At the r2SCAN meta-GGA level, the neutral Fe vacancy in Fe2NiAl3 [P2/m, No. 10] shows a net moment change per monovacancy (ΔM_vac) of 0.82 μ_B.
According to r²SCAN+U, the neutral O vacancy in Sr2FeTiO6 [R-3m, No. 166] has a net moment change per monovacancy (ΔM_vac) of 2 μ_B.
At the r2SCAN meta-GGA level, the neutral Co vacancy in Tc6CoIr3 [P2_1/m, No. 11] shows a net moment change per monovacancy (ΔM_vac) of 1.55 μ_B.
According to r²SCAN+rVV10, the neutral Cl vacancy in Tl16La7UCl40 [Cm, No. 8] has a net moment change per monovacancy (ΔM_vac) of 1 μ_B.
At the r2SCAN meta-GGA level, the neutral Sr vacancy in KSr2Ir6Si6 [Fmmm, No. 69] shows a net moment change per monovacancy (ΔM_vac) of 0.00 μ_B.
At the r2SCAN meta-GGA level, a neutral Cd vacancy in Tl2Mg10Cd4InAlSe16 [Pm] shows a net moment change per monovacancy (ΔM_vac) of 0.00 μ_B.
According to r²SCAN+rVV10, a neutral Se vacancy in Pd2AuSe6 [R-3] has a net moment change per monovacancy (ΔM_vac) of 0.00 μ_B.
According to r2SCAN meta-GGA, a neutral Cu vacancy in CuInGaO4 [P21/m] has a net moment change per monovacancy (ΔM_vac) of 1.71 μ_B.
At the r²SCAN+rVV10 level, a neutral Cd vacancy in Na2CdTe2 [Ibam] shows a net moment change per monovacancy (ΔM_vac) of 0.00 μ_B.
At the r²SCAN+rVV10 level, the neutral N vacancy in Fe2AlN3 [P3m1, No. 156] shows a net moment change per monovacancy (ΔM_vac) of 1 μ_B.
At the r²SCAN+rVV10 level, the neutral Bi vacancy in NaBiS2 [P2/c, No. 13] shows a net moment change per monovacancy (ΔM_vac) of 0.00 μ_B.
At the r²SCAN+rVV10 level, the neutral Se vacancy in Sr3LaAsTe2Se [R3m, No. 160] shows a net moment change per monovacancy (ΔM_vac) of 0.00 μ_B.